Relaxed structures from a DFT study of the aqueous cleavage of the Sc-O bond of Sc(OH)2(H2O)-OSi(OH)3 (a cluster model of a silicate of Sc) by HF2⁻; 3 further explicit waters

They can include metastable forms and fragments. Learned potentials proposed many of the starting structures.

The reactants' complex (2 F, 14 H, 10 O, 1 Sc and 1 Si atoms, charge -1, singlet), relaxed in B3LYP-D4 in a continuum of water:
28
pbc="F F F"
O 2.508 0.312 1.612
Si 2.109 -1.088 0.845
O 3.542 -1.797 0.422
O 1.354 -2.113 1.889
O 1.25 -0.839 -0.489
Sc -0.533 -0.335 -1.188
O -2.679 0.3 -1.6
O -0.445 -0.922 -3.063
O -1.395 -2.24 -0.461
F 0.499 1.851 2.126
F -1.244 -1.955 2.03
O -1.172 0.38 0.846
O 0.009 1.726 -1.641
O 0.786 3.457 0.166
H 1.749 0.918 1.853
H 4.175 -1.987 1.129
H 0.361 -2.056 1.975
H -3.201 -0.205 -2.243
H -1.133 -0.848 -3.738
H -2.286 -2.469 -0.765
H -1.414 -2.256 0.553
H 0.715 2.881 0.987
H -1.283 -0.417 1.431
H -0.545 0.986 1.343
H 0.319 2.407 -0.963
H -0.516 2.206 -2.299
H -3.258 0.436 -0.833
H 1.728 3.668 0.076

The products' complex (2 F, 14 H, 10 O, 1 Sc and 1 Si atoms, charge -1, singlet), relaxed in B3LYP-D4 in a continuum of water:
28
pbc="F F F"
O 1.368 2.218 -0.361
Si 1.801 2.065 1.207
O 2.815 0.784 1.399
O 2.591 3.418 1.696
O 0.506 1.959 2.194
Sc -0.36 -1.377 0.118
O -0.886 -0.206 1.745
O -0.209 0.304 -1.131
O 0.006 -2.629 -1.75
F -0.757 -3.094 0.991
F 1.596 -1.352 0.464
O 0.977 -0.647 -3.302
O -3.295 0.665 0.993
O -2.523 -1.37 -0.609
H 0.747 1.49 -0.706
H 2.456 -0.072 1.056
H 3.386 3.682 1.21
H -0.987 -0.679 2.584
H -1.041 0.709 -1.411
H 0.528 -3.439 -1.649
H 0.461 -2.082 -2.443
H -2.994 -0.635 -0.132
H 0.576 -0.164 -2.518
H 1.932 -0.499 -3.233
H -2.389 0.455 1.362
H -3.212 1.542 0.589
H -3.03 -2.176 -0.423
H -0.063 1.132 2.061

An intermediate (2 F, 14 H, 10 O, 1 Sc and 1 Si atoms, charge -1, singlet), relaxed in B3LYP-D4 in a continuum of water:
28
pbc="F F F"
O -3.303 -0.887 -0.598
Si -1.922 -0.943 0.316
O -1.507 -2.525 0.199
O -2.312 -0.537 1.868
O -0.765 0.049 -0.203
Sc 0.719 1.098 0.803
O 0.057 2.877 -0.361
O -0.513 1.35 2.38
O 1.535 -0.75 1.688
F 1.035 -2.897 0.483
F 2.213 2.189 1.457
O 1.722 -1.939 -1.818
O 2.023 0.55 -0.942
O -1.232 1.588 -2.328
H -3.826 -0.074 -0.542
H -0.535 -2.721 0.321
H -1.704 0.177 2.22
H 0.718 3.547 -0.594
H -0.197 1.607 3.256
H 1.314 -0.883 2.622
H 1.352 -1.636 1.224
H -1.102 0.882 -1.635
H 1.442 -2.374 -0.962
H 0.951 -2.005 -2.402
H 1.924 -0.375 -1.317
H 2.976 0.708 -0.856
H -0.672 1.321 -3.073
H -0.39 2.603 -1.207

An intermediate (2 F, 14 H, 10 O, 1 Sc and 1 Si atoms, charge -1, singlet), relaxed in B3LYP-D4 in a continuum of water:
28
pbc="F F F"
O 2.007 -0.728 -2.435
Si 1.763 -0.311 -0.852
O 2.87 -1.27 -0.101
O 2.142 1.282 -0.648
O 0.263 -0.568 -0.338
Sc -1.052 0.449 0.934
O -0.092 2.211 0.446
O -2.156 -1.522 1.169
O -2.326 0.632 -0.954
F 0.009 0.033 2.565
F -2.558 1.26 1.912
O 2.398 -1.1 2.586
O -0.883 2.63 -2.067
O -0.925 -2.893 -0.788
H 1.51 -0.226 -3.097
H 2.789 -1.257 0.886
H 1.395 1.778 -0.206
H -0.129 2.971 1.044
H -1.855 -2.187 0.494
H -3.246 0.908 -0.821
H -1.914 1.328 -1.531
H -3.124 -1.504 1.127
H 3.002 -0.487 3.032
H 1.513 -0.656 2.613
H -0.501 2.595 -1.142
H -0.173 2.31 -2.644
H -0.371 -2.063 -0.704
H -0.356 -3.614 -0.48

An intermediate (2 F, 14 H, 10 O, 1 Sc and 1 Si atoms, charge -1, singlet), relaxed in B3LYP-D4 in a continuum of water:
28
pbc="F F F"
O 1.78 -0.787 -2.566
Si 1.648 -0.188 -1.03
O 2.843 -0.999 -0.25
O 1.655 1.396 -0.922
O 0.185 -0.697 -0.375
Sc -1.315 0.18 1.082
O 0.12 1.895 1.061
O -2.501 -1.398 0.641
O -2.131 1.261 -0.703
F -2.499 1.165 2.264
F -0.241 -0.658 2.53
O 2.385 -0.99 2.425
O -0.348 2.468 -2.271
O -0.861 -3.149 -0.443
H 1.266 -0.34 -3.254
H 2.753 -1.007 0.739
H 0.786 1.801 0.285
H -0.276 2.776 0.982
H -1.593 -2.64 0.021
H -1.498 1.741 -1.315
H -2.716 0.738 -1.273
H -3.236 -1.643 1.219
H 2.778 -0.214 2.851
H 1.406 -0.854 2.495
H 0.475 2.126 -1.804
H -0.333 3.43 -2.157
H -0.038 -1.667 -0.46
H -0.496 -3.745 0.228
